Within r²SCAN, BAl3P3As in Pmm2, #25 is found to have a longitudinal sound velocity vl (polycrystalline) of 7.797 km/s, an aggregate shear-wave velocity VS of 4.503 km/s and a θD from elastic constants of 560.8 K.
MgHg3O4 in P-43m was studied in MACE-MPA-0 (machine-learned potential) (remark: doubtful: the cell is unstable against strain in DFT), where its longitudinal sound velocity vl (polycrystalline) equals 3.569 km/s, its aggregate shear-wave velocity VS equals 1.238 km/s and its θD from elastic constants equals 163.6 K.
NaLiAu2Pb2Te4 in P2, #3 was studied in GGA-PBEsol, where its longitudinal sound velocity vl (polycrystalline) equals 2.274 km/s, its aggregate shear-wave velocity VS equals 1.107 km/s and its θD from elastic constants equals 120.0 K.
Within SevenNet-l3i5 (machine-learned potential), InGaAl4N4P2 in Cm, #8 is found to have a longitudinal sound velocity vl (polycrystalline) of 6.179 km/s, an aggregate shear-wave velocity VS of 3.155 km/s and a θD from elastic constants of 432.2 K.